Simulation summary

With r²SCAN, we obtain for an O atom (bonded to 3 Ga; 2.65 Å from the defect) at an O vacancy holding two H (charge 0; as two H on metals; the missing O was bonded to 2 In and 2 Ga; nearest metals Ga at 2.0 Å, Ga at 2.0 Å, In at 2.6 Å, In at 2.6 Å and Ga at 3.5 Å) in a-InGaO (In:Ga = 2:1) (remark: not checked against measurements; a learned potential made the glass; with the core hole its sign may differ) an initial-state contribution to the O 1s binding energy shift from the average over O atoms in the defect-free film of 0.58 eV and an initial-state O 1s core-level binding energy shift relative to the same atom in the defect-free structure of 0.01 eV. With r²SCAN, we obtain for an O atom (bonded to 3 Ga; 3.31 Å from the defect) at interstitial H (charge +1; as a hydroxyl; nearest metals Ga at 2.5 Å, Ga at 2.6 Å, In at 2.7 Å, Ga at 3.2 Å and Ga at 3.4 Å) in a-InGaO (In:Ga = 1:5) (remark: not checked against measurements; a learned potential made the glass; includes a lasting rearrangement of the glass; without the cell's charged background, about 0.2 eV higher per unit of positive charge; with the core hole its sign may differ) an initial-state contribution to the O 1s binding energy shift from the average over O atoms in the defect-free film of 0.68 eV and an initial-state O 1s core-level binding energy shift relative to the same atom in the defect-free structure of 0.34 eV. With r²SCAN, we obtain for an O atom (bonded to 3 In and 1 Ga; 3.84 Å from the defect) at an O vacancy (charge +2; the missing O was bonded to 1 In and 2 Ga; nearest metals Ga at 1.8 Å, In at 2.1 Å, Ga at 2.6 Å, Ga at 3.2 Å and In at 3.3 Å) in a-InGaO (In:Ga = 1:2) (remark: not checked against measurements; a learned potential made the glass; includes a lasting rearrangement of the glass; without the cell's charged background, about 0.2 eV higher per unit of positive charge; with the core hole its sign may differ) an initial-state contribution to the O 1s binding energy shift from the average over O atoms in the defect-free film of 0.79 eV and an initial-state O 1s core-level binding energy shift relative to the same atom in the defect-free structure of 0.15 eV.